Computed values

r2SCAN+rVV10//rev-vdW-DF2 gives the reaction Hdmpd* → dmpd* + H* on Ru(10-15) (Hdmpd: 2,4-dimethyl-1,3-pentadiene, dmpd: 2,4-dimethylpentadienyl) (remark: not checked against measurements) a ΔE$_r$ (each adsorbed species calculated separately) of -0.75 eV.

RPBE//r2SCAN+rVV10 predicts that the etch step *MoOCl + *Cl → MoOCl2(g) (the Mo is an adatom, and takes Cl from the terrace) on Mo(110) at a terrace loading of 5.4 Cl/nm² (1.12 nm² supercell) (remark: not checked against measurements) has an E$_{rxn}$ to the adsorbed product state of -0.03 eV.